First-principles data

r2SCAN-D4/SMD//B3LYP-D4 run on Si–H oxidation reaction of SiH2F-H with the HO2⁻ ion in aqueous solution, 3 further explicit waters, etchant at 1 mol/L, multistep oxidation (remark: this method missed its lab check) finished: Δ‡G at 25 °C (greatest increase from the reactants or any preceding local minimum) = 36.5 kJ/mol, log10 of the Eyring rate constant per bond (s⁻¹) at 25 °C and 1 M etchant = 6.4
PBE0-D3(BJ)/SMD//B3LYP-D4 run on aqueous In(OH)F(H2O)-NHIn(OH)2(H2O) + OH⁻ reaction (In–N cleavage, InN cluster model), 3 further explicit waters, etchant at 1 mol/L, hydrolysis (remark: this method missed its lab check; the metal has fewer neighbors than in many solids, so may react far more easily than its film; the metal may hold too few waters; ωB97M-V's barriers on metals are below measured ones; forms with a further bridge, which can be much lower, were left out) finished: Δ‡G at 25 °C (greatest increase from the reactants or any preceding local minimum) = 58.3 kJ/mol, log10 of the Eyring rate constant per bond (s⁻¹) at 25 °C and 1 M etchant = 2.6
LC-ωPBE-D3(BJ)/SMD//B3LYP-D4 run on aqueous Si(SiH3)3–Cl + H2O reaction (Si–Cl cleavage, cluster model of Si following a halogen etch), 3 further explicit waters, in pure water, associative path (remark: this method missed its lab check) finished: Δ‡G at 25 °C (greatest increase from the reactants or any preceding local minimum) = 26.0 kJ/mol, lg(k/s⁻¹) per bond from Eyring theory in pure H2O at 25 °C = 8.2
PBE0-D3(BJ)/SMD//B3LYP-D4 run on hydrolysis of the Si–O bond of Si(OSiH3)(CH3)2-OSiH3 (a low-k organosilicate cluster model) in aqueous solution, 3 further explicit waters, in pure water, associative path (remark: this method missed its lab check) finished: Δ‡G at 25 °C (greatest increase from the reactants or any preceding local minimum) = 127.3 kJ/mol, lg(k/s⁻¹) per bond from Eyring theory in pure H2O at 25 °C = -9.5
ωB97M-V/C-PCM//B3LYP-D4 run on aqueous cleavage of the Si-N bond of Si(OH)3-N(SiH3)2 (a cluster model of silicon nitride) by water (helped by NH4⁺), 3 further explicit waters, etchant at 1 mol/L, associative path (remark: this method missed its lab check; ωB97M-V's Si-N barriers are far below those from measured etch rates) finished: Δ‡G at 25 °C (greatest increase from the reactants or any preceding local minimum) = 103.3 kJ/mol, log10 of the Eyring rate constant per bond (s⁻¹) at 25 °C and 1 M etchant = -5.3
PBE0-D3(BJ)/SMD//B3LYP-D4 run on aqueous reaction Si(NHSiH3)(NH2)2-NHSiH3 + HF2⁻ (Si–N scission, SiN_x cluster model), 3 further explicit waters, etchant at 1 mol/L, associative path (remark: this method missed its lab check; probably overstates the barrier, as another protonated group would leave first; ωB97M-V's Si-N barriers are far below those from measured etch rates) finished: Δ‡G at 25 °C (greatest increase from the reactants or any preceding local minimum) = 57.1 kJ/mol, log10 of the Eyring rate constant per bond (s⁻¹) at 25 °C and 1 M etchant = 2.8
DLPNO-CCSD(T)/CBS//B3LYP-D4 plus ωB97M-V/SMD solvation run on the aqueous cleavage of the Si-C bond of SiF3-CH3 (a cluster model of a low-k organosilicate) by F⁻ with NH4⁺, 3 further explicit waters, etchant at 1 mol/L, its parts already together, an alternative to the lowest path found, associative path (remark: this method missed its lab check) finished: Δ‡G at 25 °C (greatest increase from the reactants or any preceding local minimum) = 138.8 kJ/mol
PBE0-D3(BJ)/SMD//B3LYP-D4 run on Si-N bond breaking in silicon nitride (modeled by the cluster Si(NH2)3-N(SiH3)2) by an aqueous etchant of HF plus H3PO4, 3 further explicit waters, etchant at 1 mol/L, its parts already together, an alternative to the lowest path found, associative path (remark: this method missed its lab check; ωB97M-V's Si-N barriers are far below those from measured etch rates) finished: Δ‡G at 25 °C (greatest increase from the reactants or any preceding local minimum) = 123.8 kJ/mol
ωB97M-V/C-PCM//B3LYP-D4 run on the aqueous cleavage of the Si-H bond of Si(OH)F2-H by HF, 3 further explicit waters, etchant at 1 mol/L, associative path (remark: this method missed its lab check) finished: Δ‡G at 25 °C (greatest increase from the reactants or any preceding local minimum) = 68.3 kJ/mol, log10 of the Eyring rate constant per bond (s⁻¹) at 25 °C and 1 M etchant = 0.8
PBE0-D3(BJ)/SMD//B3LYP-D4 run on the aqueous cleavage of the Sn-N bond of Sn(OH)3-NHSn(OH)3 (a cluster model of the oxidised surface of a nitride of Sn) by acid hydrolysis with H3O⁺, 3 further explicit waters, etchant at 1 mol/L, hydrolysis (remark: this method missed its lab check; rough, as its top isn't a saddle; the metal has fewer neighbors than in many solids, so may react far more easily than its film; the metal may hold too few waters; ωB97M-V's barriers on metals are below measured ones; forms with a further bridge, which can be much lower, were left out) finished: Δ‡G at 25 °C (greatest increase from the reactants or any preceding local minimum) = 52.6 kJ/mol, log10 of the Eyring rate constant per bond (s⁻¹) at 25 °C and 1 M etchant = 3.6
PBE0-D3(BJ)/SMD//B3LYP-D4 run on aqueous-phase oxidation by the HO2⁻ anion of the Si–H bond in SiGeSn modeled as a Si(SiH3)(SnH3)(OH)–H cluster, 3 further explicit waters, etchant at 1 mol/L, multistep oxidation (remark: this method missed its lab check) finished: Δ‡G at 25 °C (greatest increase from the reactants or any preceding local minimum) = 56.8 kJ/mol, log10 of the Eyring rate constant per bond (s⁻¹) at 25 °C and 1 M etchant = 2.8
PBE0-D3(BJ)/SMD//B3LYP-D4 run on Si–N bond cleavage in SiH(NH2)2-NHSiH3 (a cluster model of H-rich nitride or polysilazane) by HF2⁻ in aqueous solution, 3 further explicit waters, etchant at 1 mol/L, associative path (remark: this method missed its lab check; probably overstates the barrier, as another protonated group would leave first; ωB97M-V's Si-N barriers are far below those from measured etch rates) finished: Δ‡G at 25 °C (greatest increase from the reactants or any preceding local minimum) = 69.6 kJ/mol, log10 of the Eyring rate constant per bond (s⁻¹) at 25 °C and 1 M etchant = 0.6